Calculated properties

Task: estimate the DFT (r2SCAN) result for the (0001) face of UIrAl in P-62m (slab: large).
Answer: adsorption energy of O by r2SCAN -3.012 eV

Task: estimate the hybrid DFT (HSE06) result for Ga8Sb7P in F-43m.
Answer: magnetic moment 0.00 μB/atom

Q: What does hybrid DFT (HSE06) give for K2Ti2O5 in C2/m?
A: The computed least direct gap is 5.19 eV, the density is 2.99 g/cm³ and the energy above competing phases is -15 meV/atom.

Task: estimate the r²SCAN+rVV10 result for CaLa2S4 in I-42d.
Answer: computed band gap 2.47 eV
Experimentally, CaLa2S4 (Th3P4 type, I-43d) has a band gap of 2.7 eV (powder).

Q: What does DFT (r2SCAN) give for CsBiSiS4 in P2_1/c?
A: The formation energy is -0.95 eV/atom.

Q: What does DFT (r2SCAN) give for CrCoGe in P6_3/mmc?
A: The shear modulus is 67 GPa and the Young's modulus is 177 GPa.

Task: estimate the r²SCAN, for its lowest face result for Ta5Ga3 in I4/mcm.
Answer: surface energy 2.38 J/m² and work function 4.06 eV

Q: What does DFT (r2SCAN) give for Y5MgAl3 in P6_3/mcm?
A: The shear modulus is 38 GPa and the Young's modulus is 92 GPa.

Task: estimate the DFT (r2SCAN) result for CaHoGaO4 in Pnma.
Answer: density 5.78 g/cm³ and energy above competing phases -11 meV/atom

Q: What does r²SCAN+rVV10 give for brannerite-type MgV2O6?
A: The magnetic moment is 0.00 μB/atom.

Task: estimate the the study of a defect (r²SCAN, along one configuration coordinate) result for substitutional As on the Mo site (AsMo) in Cu2MoO4 in Fddd.
Answer: width of the defect's emission band at half its height, at 300 K 0.34 eV and defect's Huang-Rhys factor 5.7

Task: estimate the r²SCAN+rVV10 result for Cd5TeS4 in P3m1.
Answer: formation energy -0.70 eV/atom

Q: What does DFT (r2SCAN) give for MgInF5 in C2/c?
A: The magnetic moment is 0.00 μB/atom.

Q: What does hybrid DFT (HSE06) give for dolomite-type BaTi(BO3)2?
A: The computed least direct gap is 4.36 eV, the density is 4.16 g/cm³ and the energy above competing phases is 1 meV/atom.

Task: estimate the DFT (r2SCAN) result for Sr24Hf3SiO32 in Pm-3m.
Answer: volume 17.1 Å³/atom

Task: estimate the DFT (r2SCAN) result for the (001) face of Hf3Re in Immm.
Answer: surface energy 2.40 J/m2

Q: What does DFT (r2SCAN) give for Fe3GaSi2 in P-3m1?
A: The shear modulus is 141 GPa and the Young's modulus is 356 GPa.

Q: What does DFT (r2SCAN) give for interstitial Ne in Ni3N in P6322?
A: The binding energy of one added Ne atom is -5.27 eV, the volume that one added Ne atom takes up is 18.8 Å³ and the change of the cell's net moment with one Ne atom added is 0.00 μB.

Q: What does DFT (r2SCAN) give for DyEr3 in P6_3/mmc (remark: 4f moments left out)?
A: The magnetic moment is 0.60 μB/atom.

Task: estimate the DFT (r2SCAN) result for InAsTe3 in Cm.
Answer: magnetic moment 0.00 μB/atom

Task: estimate the DFT (r2SCAN) result for La3GaSi3 in Imm2.
Answer: elongation of the equilibrium shape 1.17, flatness of the equilibrium shape 1.21, share of the equilibrium shape on its main form of face 49 %, mean surface energy of the equilibrium shape 0.86 J/m², formation energy of a 5 nm particle -0.625 eV per atom and sphericity of the equilibrium shape 0.89

Task: estimate the DFT (r2SCAN) result for interstitial Li in AlB2-type ZrB2 in P6/mmm.
Answer: binding energy of one added Li atom -5.69 eV, voltage for one added Li atom -5.69 V, volume that one added Li atom takes up 10.0 Å³ and change of the cell's net moment with one Li atom added 0.00 μB

Q: What does DFT (r2SCAN) give for Ni3Ge4 in C2/m?
A: The formation energy is -0.19 eV/atom.

Task: estimate the r²SCAN+rVV10 result for Ag2MgSiSe4 in I-4.
Answer: density 4.90 g/cm³, energy above competing phases 33 meV/atom and cohesive energy 3.57 eV/atom

Task: estimate the hybrid DFT (HSE06) result for La7Ga16WO36 in Cm.
Answer: computed least direct gap 1.85 eV

Q: What does DFT (r2SCAN) give for C in an interstitial position (C_i) in Ca2Hf7O16 in R-3?
A: The binding energy of one added C atom is -5.41 eV, the volume that one added C atom takes up is 10.1 Å³ and the change of the cell's net moment with one C atom added is 0.00 μB.

Task: estimate the DFT (r2SCAN) result for the (3-2-12) face of Cu4Al3 in R-3.
Answer: surface energy 1.17 J/m2

Task: estimate the the study of a defect (r²SCAN+rVV10, along one configuration coordinate) result for substitutional Os on the Ta site (OsTa) in Ba3TaAs3O in Pnma.
Answer: width of the defect's emission band at half its height, at 300 K 0.29 eV and defect's Huang-Rhys factor 9.0

Task: estimate the r²SCAN+U+rVV10 result for CuC3H2O4·H2O in Pmn2_1 (remark: the magnetic order is undecided).
Answer: magnetic moment 0.08 μB/atom

Q: What does DFT (PBEsol) give for Ti4Ge3Si in P2_1/m?
A: The formation energy is -0.71 eV/atom.

Q: What does DFT (r2SCAN) give for Sc2Au2Sn in P4/mbm?
A: The shear modulus is 45 GPa and the Young's modulus is 119 GPa.

Task: estimate the DFT (r2SCAN) result for As in an interstitial position (As_i) in MgIn2GeN4 in I-42m (remark: may include the filling of a band).
Answer: binding energy of one added As atom -4.98 eV